DFT results

When Ag2CdSnS4 (orthorhombic) is measured, the density is 4.9521 g/cm³ (X-ray density). Calculations on wurtz-kesterite Ag2CdSnS4 with r2SCAN+rVV10 yield a shear modulus of 12.6 GPa, a Young's modulus of 35.3 GPa, a Poisson ratio of 0.40, a density of 4.93 g/cm³, a hydrostatic bulk modulus of 59.0 GPa and a universal anisotropy index of 0.31.
With r2SCAN+rVV10, we obtain for Nb2WS6 (C2/m, monoclinic) an interband ε2 (0.5 eV) of 13, an interband ε2 (0.75 eV) of 8.9, an interband ε2 (1 eV) of 8.2, an interband ε2 (1.25 eV) of 9.6, an interband ε2 (1.5 eV) of 8.5 and an interband ε2 (2 eV) of 15.
With DFT-r2SCAN, we obtain for ZrNi4Al3 (R-3m, rhombohedral) a bulk modulus of 156 GPa.
Calculations on Y2SiO5 (Pnma) with DFT-r2SCAN yield an electron density of states mass of 0.69 m_e, an effective density of conduction states at 300 K of 1.4e+19 per cm³, a distance to the next conduction band of 0.19 eV, a hole mass of 3.2 m_e, a hole density of states mass of 8.9 m_e and an effective density of valence states at 300 K of 6.7e+20 per cm³.